{"formula": "Ca6Si2Sb", "sg": "Immm", "xc": "r²SCAN", "states at the Fermi level per eV per atom of its element (Ca 3d)": 0.31, "states at the Fermi level per eV per atom of its element (Si 3p)": 0.22, "states at the Fermi level per eV per atom of its element (Sb 5s)": 0.001, "states at the Fermi level per eV per atom of its element (Sb 5p)": 0.025}
{"formula": "HfTe3", "sg": "P21/m", "xc": "r²SCAN+rVV10", "mean Bader basin volume (Hf) [Å³]": 14.8, "mean Bader basin volume (Te) [Å³]": 33.9}